Formula; Symmetry; Functional; Result
RbTl(CO₃)₂; C2/c, monoclinic; r²SCAN; "electrons per atom (filled shells, Rb 4p) 6.0; band centre from the valence band top (filled shells, Rb 4p) -8.56 eV; electrons per atom (filled shells, Tl 6s) 0.8; band centre from the valence band top (filled shells, Tl 6s) -6.36 eV; electrons per atom (filled shells, Tl 6p) 0.8; band centre from the valence band top (filled shells, Tl 6p) -5.41 eV"
GaHfSe; P4/nmm; r²SCAN; "electrons per atom (filled shells, Ga 4s) 1.0; band centre from the Fermi level (filled shells, Ga 4s) -6.23 eV; electrons per atom (filled shells, Ga 4p) 2.2; band centre from the Fermi level (filled shells, Ga 4p) -2.87 eV; electrons per atom (filled shells, Hf 5d) 3.0; band centre from the Fermi level (filled shells, Hf 5d) -2.78 eV"
LaZr₂Pt₂; I4/mmm, tetragonal; r²SCAN; "electrons per atom (filled shells, Pt 5d) 8.8; band centre from the Fermi level (filled shells, Pt 5d) -4.29 eV"
Y4OsCl4; C2/c; r2SCAN+rVV10; "electrons per atom (filled shells, Y 4d) 1.9; band centre from the valence band top (filled shells, Y 4d) -2.55 eV; electrons per atom (filled shells, Os 5d) 6.9; band centre from the valence band top (filled shells, Os 5d) -2.30 eV; electrons per atom (filled shells, Cl 3p) 5.4; band centre from the valence band top (filled shells, Cl 3p) -6.38 eV"
SrNi; R-3m; r2SCAN+rVV10; "electrons per atom (filled shells, Ni 3d) 9.1; band centre from the Fermi level (filled shells, Ni 3d) -1.70 eV"
NaYZrS4; P2/m; r²SCAN; "electrons per atom (filled shells, Y 4d) 1.8; electrons per atom (filled shells, Zr 4d) 2.5; electrons per atom (filled shells, S 3p) 4.8; band centre from the valence band top (filled shells, S 3p) -1.91 eV"
Ba₂AuSn; P4/mmm, tetragonal; r²SCAN; "electrons per atom (filled shells, Ba 5p) 6.0; band centre from the Fermi level (filled shells, Ba 5p) -14.15 eV; electrons per atom (filled shells, Au 5d) 9.9; band centre from the Fermi level (filled shells, Au 5d) -4.45 eV; electrons per atom (filled shells, Sn 5s) 1.8; band centre from the Fermi level (filled shells, Sn 5s) -6.69 eV"
Rb₃Y₂BiSe₆; C2/m, monoclinic; r2SCAN+rVV10; "electrons per atom (filled shells, Rb 4p) 6.0; band centre from the valence band top (filled shells, Rb 4p) -10.46 eV; electrons per atom (filled shells, Y 4d) 1.7; electrons per atom (filled shells, Bi 6s) 2.0; band centre from the valence band top (filled shells, Bi 6s) -9.66 eV; electrons per atom (filled shells, Bi 6p) 2.2"
CeFe₂P₂; I4/mmm, tetragonal; r²SCAN; "electrons per atom (filled shells, Ce 5d) 2.5; electrons per atom (filled shells, Ce 4f) 1.1; band centre from the Fermi level (filled shells, Ce 4f) -0.52 eV; electrons per atom (filled shells, Fe 3d) 7.0; band centre from the Fermi level (filled shells, Fe 3d) -2.25 eV; electrons per atom (filled shells, P 3p) 3.6"
NiPt; Cmcm, orthorhombic; r²SCAN; "electrons per atom (filled shells, Ni 3d) 8.7; band centre from the Fermi level (filled shells, Ni 3d) -2.34 eV; electrons per atom (filled shells, Pt 5d) 9.0; band centre from the Fermi level (filled shells, Pt 5d) -3.62 eV"
Nb₆VGa; Pm3̄, cubic; r²SCAN; "electrons per atom (filled shells, Nb 4d) 4.3; band centre from the Fermi level (filled shells, Nb 4d) -1.78 eV; electrons per atom (filled shells, V 3d) 3.7; band centre from the Fermi level (filled shells, V 3d) -1.26 eV; electrons per atom (filled shells, Ga 4s) 1.0; band centre from the Fermi level (filled shells, Ga 4s) -6.99 eV"
V₂O₃; P1̄, triclinic; r2SCAN+U; "electrons per atom (filled shells, V 3d) 3.1; band centre from the valence band top (filled shells, V 3d) -2.50 eV; electrons per atom (filled shells, O 2p) 5.0; band centre from the valence band top (filled shells, O 2p) -4.59 eV"
CaAlC; R3̄m, rhombohedral; r2SCAN+rVV10; "electrons per atom (filled shells, Al 3p) 1.7; electrons per atom (filled shells, C 2p) 3.9; band centre from the Fermi level (filled shells, C 2p) -3.84 eV"
C12H12BiI3N2; P-1; r2SCAN+rVV10; "electrons per atom (filled shells, N 2p) 3.5; band centre from the valence band top (filled shells, N 2p) -4.95 eV; electrons per atom (filled shells, H 1s) 0.7; band centre from the valence band top (filled shells, H 1s) -5.98 eV; electrons per atom (filled shells, C 2p) 2.8; band centre from the valence band top (filled shells, C 2p) -5.24 eV"
Ac₂CdRuO₆; P2₁/c, monoclinic; r²SCAN; "electrons per atom (filled shells, Cd 4d) 9.9; band centre from the valence band top (filled shells, Cd 4d) -8.55 eV; electrons per atom (filled shells, Ac 6d) 1.1; band centre from the valence band top (filled shells, Ac 6d) -4.46 eV; electrons per atom (filled shells, Ac 5f) 0.4; band centre from the valence band top (filled shells, Ac 5f) -4.00 eV"
Tl₂TeBr₂Cl₄; I4/m, tetragonal; r2SCAN+rVV10; "electrons per atom (filled shells, Br 4p) 5.3; band centre from the valence band top (filled shells, Br 4p) -1.94 eV; electrons per atom (filled shells, Cl 3p) 5.4; band centre from the valence band top (filled shells, Cl 3p) -2.28 eV"